Computed values

ThAgPO [P4/nmm], (100) surface, 9.9 Å film / MACE-MPA-0 (machine-learned potential) / surface energy 1.3 J/m2